Simulation summary

Q: What does r2SCAN+rVV10 give for BiCoRh (I-4m2, no. 119)?
A: The largest atomic moment is 2.11 μB, the magnetisation is 0.00 T, the size of the spin polarisation at Fermi level is 0.00 % and the lead of parallel spins over the best other order is -46 meV per magnetic atom.

Task: estimate the HSE06 hybrid DFT result for GaMoO$_{3}$ (R-3, no. 148).
Answer: density 6.56 g/cm³